Calculated properties

At the r2SCAN level, Ba3SrIn2Ga2O10 in P1 (remark: doubtful: it includes the strain energy of another functional's geometry) shows an alloy formation enthalpy from the Ima2 parent compounds Ba2InGaO5 and Sr2InGaO5 of 4.821 meV atom⁻¹.

According to r2SCAN, a Ni-for-Cu substitution (NiCu) in Y2AuCuSi2 in No. 187 (1 of 4 replaced) has a mean density of states in a window of roughly ±0.4 eV centred on EF of 0.386 states/eV per atom.

At the vdW-DF-C09 level, a (100)-oriented surface of Ir3Co in No. 44 (8.1 Å thick film) shows an E_vac − EF of 4.5 eV.

According to HSE06, Zr6MnPb2 in No. 189 has a calculated Eg of 0.0 eV.

According to r²SCAN-L, WMo2CrN4 in No. 156 has a mean density of states in a window of roughly ±0.4 eV centred on EF of 0.510 states/eV per atom.

At the PET-OMAD-S (machine-learned potential) level, InGa3As2Sb2 in No. 35 shows a compression modulus of 52 GPa.

At the HSE06 level, Sc2Ga2AlN5 in No. 12 shows a calculated largest gap near EF of 2.781 eV and a calculated E_LUMO − E_HOMO of 2.781 eV.

According to r2SCAN, a (11-20)-oriented surface of RbGeVCl6 in No. 149 (9.8 Å thick film) (remark: doubtful: the cell isn't fully relaxed) has a calculated Eg of 0.5 eV.